{"compound": "Mn₃GeC", "space_group": "I4/mcm, No. 140", "method": "r2SCAN meta-GGA", "remark": "metallic, and in good metals electrons carry most of the heat", "Pugh ratio (K/G)": 1.55, "longitudinal sound velocity [km s⁻¹]": 6.11, "shear wave velocity [km s⁻¹]": 3.60, "v_m [km s⁻¹]": 3.99, "θ_Debye [K]": 524, "minimum lattice contribution to the thermal conductivity [W/m·K]": 1.4}
{"compound": "Nb₂MgPb₃O₉", "space_group": "Cm, No. 8", "method": "r2SCAN meta-GGA", "average atomic basin volume of lead from Bader analysis [Å^3]": 20.4, "average atomic basin volume of magnesium from Bader analysis [Å^3]": 4.7, "average atomic basin volume of niobium from Bader analysis [Å^3]": 9.1, "average atomic basin volume of oxygen from Bader analysis [Å^3]": 13.2}
{"compound": "BiPd₇Te₂", "space_group": "I4/mmm, No. 139", "method": "r2SCAN meta-GGA", "bulk elastic modulus [GPa]": 122}
{"compound": "ScMn2B4", "space_group": "Immm", "method": "r2SCAN meta-GGA", "d ln M/d ln V": 1.27, "bulk modulus [GPa]": 195}